Computed values

Formula & Space group & Case & Functional & Result \\
\hline
Cu₆MoO₈ & Pm3̄ & - & DFT-PBEsol & DOS within ~0.4 eV of EF 0.557 states/eV per atom; DOS spin polarization near EF 23.17 %; largest local spin magnetic moment μ_spin 1.187 Bohr magnetons \\
Ta₂RuCoNi₄ & Cmmm & - & rev-vdW-DF2 & DOS within ~0.4 eV of EF 0.656 states/eV per atom \\
Pt₂B & P6₃/mmc & - & DFT (LDA) & DOS within ~0.4 eV of EF 0.507 states/eV per atom \\
Ti4AlN2O & Amm2 & - & DFT-PBEsol & DOS within ~0.4 eV of EF 0.448 states/eV per atom \\
YAuBi2 & P4/mmm & Pb substituting for Bi, 1 in 16 & optB88-vdW & DOS within ~0.4 eV of EF 0.480 states/eV per atom \\
SrPt₂Zn₄ & P4₂/mnm & neutral Pt vacancy (V_Pt), 28-atom supercell & DFT-HSE06 & DOS within ~0.4 eV of EF 0.258 states/eV per atom \\
Ta13Mo3 & Amm2 & - & r²SCAN+SOC & DOS within ~0.4 eV of EF 1.100 states/eV per atom \\
MnPd₁₄Ga & P4/mmm & neutral Pd vacancy (V_Pd) (site 5 of 5), 32-atom supercell & DFT-r2SCAN & DOS within ~0.4 eV of EF 1.039 states/eV per atom; DOS spin polarization near EF -7.30 %; largest local spin magnetic moment μ_spin 4.291 Bohr magnetons \\
CaSi₃ & I4/mmm & Mg-for-Ca substitution (Mg_Ca) (17-fold site), 1 of 16 replaced & DFT-HSE06 & DOS within ~0.4 eV of EF 0.288 states/eV per atom \\
CoPTe & Pmn2₁ & neutral Te antisite on the P site (Te_P), 24-atom supercell & DFT-r2SCAN & DOS within ~0.4 eV of EF 0.342 states/eV per atom \\
ScFe2Al4 & I4/mmm & Zn substituting for Al, 1 in 16 & r²SCAN+rVV10 & DOS within ~0.4 eV of EF 0.527 states/eV per atom; DOS spin polarization near EF -14.16 %; cell spin magnetic moment 16.92 Bohr magnetons; largest local spin magnetic moment μ_spin 2.385 Bohr magnetons \\
Pd₁₂Au₃Sb & P4/mmm & In-for-Au substitution (In_Au) (site 1 of 2), 1 of 6 replaced & vdW-DF2 & DOS within ~0.4 eV of EF 0.926 states/eV per atom \\